Within r²SCAN+U, MnTiO$_4$ (I$\bar{4}$m2, #119) is found to have a shortest Mn–O bond length of 1.88 Å and a shortest Ti–O bond length of 1.93 Å.

Within DFT (r2SCAN), LiPa$_2$PuS$_4$ (P2/m, #10) is found to have a shortest Li–S bond length of 2.68 Å, a shortest Pu–S bond length of 2.75 Å and a shortest Pa–S bond length of 2.76 Å.

ZrGa$_3$Al$_2$ (Cmmm, #65) was studied in DFT (r2SCAN), where its shortest Ga–Al bond length equals 2.79 Å and its shortest Zr–Ga bond length equals 2.79 Å.

Within DFT (r2SCAN), Be$_3$P$_2$ (triberyllium diphosphide) (P4$_2$/nmc, #137) is found to have a shortest Be–P bond length of 2.15 Å.